Task: estimate the DFT (PBE) result for ordered Hf0.6Zr0.4C (space group C2/m) (+0.8% axial strain in the [001] direction).
Answer: density of states within about 0.2 eV of the Fermi level 0.145 states/eV per atom, energy relative to the unstrained cell 0.978 meV/atom and uniaxial stress, positive in tension 3.165 GPa

Task: estimate the DFT (PBEsol) result for SrReO3 (space group P6_3mc).
Answer: density of states within about 0.2 eV of the Fermi level 0.435 states/eV per atom

Q: What does DFT (PBE) give for β-GaNi?
A: The density of states within about 0.2 eV of the Fermi level is 0.447 states/eV per atom, the mean Fermi velocity is 7.116 10⁵ m/s, the Drude plasma energy (mean over directions) is 7.026 eV and the resistivity times mean free path, ρλ (mean over directions) is 7.351 10⁻¹⁶ Ω m².

Task: estimate the DFT (r2SCAN) result for Co3Pd (space group C2/m) (spin-unpolarized).
Answer: density of states within about 0.2 eV of the Fermi level 2.241 states/eV per atom and mean Fermi velocity 2.076 10⁵ m/s

Q: What does DFT (r2SCAN) give for Li2AgAu (space group Fm-3m)?
A: The density of states within about 0.2 eV of the Fermi level is 0.248 states/eV per atom and the mean Fermi velocity is 10.19 10⁵ m/s.

Task: estimate the DFT (PBE) result for Nb2CO (space group P-6m2).
Answer: density of states within about 0.2 eV of the Fermi level 0.124 states/eV per atom

Task: estimate the r²SCAN+rVV10 result for L12 MnNi3 (space group Pm-3m).
Answer: density of states within about 0.2 eV of the Fermi level 0.475 states/eV per atom, spin polarisation near the Fermi level -31.72 % and largest spin moment on one atom 3.599 μB
In experiments on it, the ordered moment is 3.18 μB (for Mn, ordered alloy, average Mn moment).

Q: What does DFT (LDA) give for MnFeCo3Ni3 (space group P-4m2) (ε_biax = +2.4% in the (001) plane)?
A: The density of states within about 0.2 eV of the Fermi level is 1.235 states/eV per atom, the spin polarisation near the Fermi level is 12.51 % and the largest spin moment on one atom is 2.464 μB.

Task: estimate the PW91 result for Sr2TiNbO6 (space group P4/mmm) (+0.5% axial strain in the [100] direction).
Answer: density of states within about 0.2 eV of the Fermi level 0.201 states/eV per atom

Q: What does DFT (PBE) give for SnSi2Ge3 (space group P3m1)?
A: The density of states within about 0.2 eV of the Fermi level is 0.044 states/eV per atom.

Q: What does DFT (LDA) give for CaPd2Si2 (space group I4/mmm)?
A: The density of states within about 0.2 eV of the Fermi level is 0.554 states/eV per atom.

Q: What does DFT (PBEsol) give for TiTaSiGe (space group Pmm2) (-1% uniaxial strain along [010])?
A: The density of states within about 0.2 eV of the Fermi level is 0.486 states/eV per atom, the energy relative to the unstrained cell is 0.276 meV/atom and the uniaxial stress, positive in tension is -0.756 GPa.

Task: estimate the DFT (PBE) result for fluorite-type LaH2 (space group Fm-3m).
Answer: density of states within about 0.2 eV of the Fermi level 0.327 states/eV per atom, mean Fermi velocity 4.978 10⁵ m/s, shear modulus (Hill average) 33.61 GPa, Young's modulus (Hill average) 85.52 GPa, elastic constant C11 89.52 GPa and elastic constant C12 49.13 GPa

Task: estimate the WC result for InAlSe3 (space group R-3).
Answer: density of states within about 0.2 eV of the Fermi level 0.007 states/eV per atom

Q: What does DFT (PBE) give for Ge3C (space group P-6m2)?
A: The density of states within about 0.2 eV of the Fermi level is 0.221 states/eV per atom.

Task: estimate the DFT (PBEsol) result for ZrNbMo2N4 (space group P2/m).
Answer: density of states within about 0.2 eV of the Fermi level 0.320 states/eV per atom, shear modulus (Hill average) 217.2 GPa and Young's modulus (Hill average) 534.3 GPa

Task: estimate the DFT (PBEsol) result for WTiO4 (space group Cmmm) (ε_biax = +2% in the (010) plane).
Answer: density of states within about 0.2 eV of the Fermi level 0.639 states/eV per atom, energy relative to the unstrained cell 16.33 meV/atom and mean in-plane stress, positive in tension 11.58 GPa

Q: What does PW91 give for PtNiGe (space group I-4m2) (ε_biax = -2.25% in the (001) plane)?
A: The density of states within about 0.2 eV of the Fermi level is 0.367 states/eV per atom and the mean Fermi velocity is 7.957 10⁵ m/s.

Q: What does DFT (r2SCAN) give for Pd4Co2Si3 (space group Amm2) (no spin)?
A: The density of states within about 0.2 eV of the Fermi level is 0.629 states/eV per atom.

Q: What does DFT (PBEsol) give for InVC2 (space group P3m1) (remark: doubtful)?
A: The density of states within about 0.2 eV of the Fermi level is 0.331 states/eV per atom.

Q: What does PW91 give for ZrNi4Zn (space group F-43m) (-1.6% axial strain in the [001] direction)?
A: The density of states within about 0.2 eV of the Fermi level is 0.606 states/eV per atom.

Task: estimate the PBE+D3(BJ) result for SnSeTe (space group P3m1).
Answer: density of states within about 0.2 eV of the Fermi level 0.507 states/eV per atom and mean Fermi velocity 6.941 10⁵ m/s

Q: What does DFT (PBEsol) give for ZrMo3N4 (space group P-3m1) (at 12 GPa)?
A: The density of states within about 0.2 eV of the Fermi level is 0.361 states/eV per atom.

Task: estimate the PBE+D3(BJ) result for Ag4In (space group P-6m2).
Answer: density of states within about 0.2 eV of the Fermi level 0.248 states/eV per atom

Task: estimate the DFT (PBEsol) result for CoCuSn2 (space group P-3m1) (ε_biax = -1.5% in the (11-20) plane).
Answer: density of states within about 0.2 eV of the Fermi level 0.622 states/eV per atom, mean Fermi velocity 5.544 10⁵ m/s, energy relative to the unstrained cell 4.347 meV/atom and mean in-plane stress, positive in tension -2.551 GPa

Task: estimate the rev-vdW-DF2 result for FeNbTe4 (space group P2/m).
Answer: density of states within about 0.2 eV of the Fermi level 0.544 states/eV per atom, spin polarisation near the Fermi level -29.43 % and largest spin moment on one atom 0.807 μB

Task: estimate the WC result for ordered Hf0.4Ti0.6N (space group C2/m) (-2.4% equibiaxial strain in (001), other strain components zero).
Answer: density of states within about 0.2 eV of the Fermi level 0.378 states/eV per atom, energy relative to the unstrained cell 26.66 meV/atom and mean in-plane stress, positive in tension -18.36 GPa

Task: estimate the DFT (LDA) result for TaPtS4 (space group C2/m) (at 1 GPa).
Answer: density of states within about 0.2 eV of the Fermi level 0.551 states/eV per atom

Q: What does DFT (PBE) give for LaPd5 (space group P6/mmm) (in the LaCo5 lattice)?
A: The density of states within about 0.2 eV of the Fermi level is 0.596 states/eV per atom.

Task: estimate the rev-vdW-DF2 result for TaSnS4 (space group P2/m) (in the TaPtS4 lattice).
Answer: density of states within about 0.2 eV of the Fermi level 0.392 states/eV per atom

Q: What does DFT (PBEsol) give for NbMoCo4 (space group F-43m) (+2% axial strain in the [111] direction)?
A: The density of states within about 0.2 eV of the Fermi level is 1.779 states/eV per atom, the energy relative to the unstrained cell is 4.661 meV/atom and the uniaxial stress, positive in tension is 6.643 GPa.

Q: What does DFT (PBE) give for Ir2ZnGa2 (space group I4/mmm)?
A: The density of states within about 0.2 eV of the Fermi level is 0.500 states/eV per atom.